{"compound": "Pm2O3", "space_group": "Ia-3", "method": "r2SCAN", "formation energy per atom [eV/atom]": -3.67}
{"compound": "Nb4NiP", "space_group": "P4/mcc", "method": "r2SCAN", "formation energy per atom [eV/atom]": -0.50}
{"compound": "Mg6PtCu2", "space_group": "Immm", "method": "r2SCAN", "formation energy per atom [eV/atom]": -0.27}
{"compound": "TaCr2B4", "space_group": "Immm", "method": "r2SCAN", "formation energy per atom [eV/atom]": -0.55}
{"compound": "Sr2AuTe", "space_group": "Cmcm", "method": "r2SCAN+rVV10", "formation energy per atom [eV/atom]": -1.32}
{"compound": "CrPd6Ag", "space_group": "P4/mmm", "method": "r2SCAN", "formation energy per atom [eV/atom]": -0.10}
{"compound": "C8H8N2", "space_group": "P212121", "method": "r2SCAN+rVV10", "formation energy per atom [eV/atom]": -0.02}
{"compound": "MgSbBr6", "space_group": "R-3m", "method": "r2SCAN+rVV10", "formation energy per atom [eV/atom]": -0.86}
{"compound": "Na3Cu(NO3)(P2O7)·3H2O", "space_group": "P21/m", "method": "r2SCAN", "formation energy per atom [eV/atom]": -1.56}
{"compound": "Li3AmBr6", "space_group": "C2", "method": "r2SCAN+rVV10", "formation energy per atom [eV/atom]": -1.75}
{"compound": "Ca6Sn2O", "space_group": "Fm-3m", "method": "r2SCAN", "formation energy per atom [eV/atom]": -1.23}
{"compound": "DyNi2Si2", "space_group": "I4/mmm", "method": "r2SCAN", "formation energy per atom [eV/atom]": -0.89}
{"compound": "VRhIr4", "space_group": "Cmmm", "method": "r2SCAN", "formation energy per atom [eV/atom]": -0.33}
{"compound": "ScNi4Cu8", "space_group": "I4/mmm", "method": "r2SCAN", "formation energy per atom [eV/atom]": -0.06}
{"compound": "Fe2CoAl", "space_group": "F-43m", "method": "r2SCAN", "formation energy per atom [eV/atom]": -0.22}
{"compound": "ZnInGa5", "space_group": "P4/mmm", "method": "r2SCAN", "formation energy per atom [eV/atom]": 0.11}